Calculated properties

Pt (Fm-3m), decohesion at a (111) layer of silicon atoms substituting for platinum, 3.72 Si per nm² or 1 per 4 primitive cells of the plane, neutral cell, cut between atomic planes 2.27 Å apart; RPBE on rescaled r2SCAN geometries (remark: the same calculation in r2SCAN missed its lab check); change in relaxed work of separation per Si atom (bulk-to-surface segregation energy, negative if embrittling) -0.56 eV; relative change in relaxed cleavage energy compared with the pristine crystal -12.6 %